First-principles data

r2SCAN+rVV10 predicts that Hf2Te3 (P2_1/m, #11) has an average Bader charge of Hf of 1.56 e and an average Bader charge of Te of -1.04 e.